{"formula": "wurtzite Al0.75Sc0.25N with Ca on 8.33% of the cation sites and Ti on 8.33% of the cation sites", "case": "stress-free, one quasi-random Al28Sc12Ti4Ca4N48 cell", "xc": "r2SCAN+rVV10", "mean Bader net atomic charge on scandium [e]": 1.89}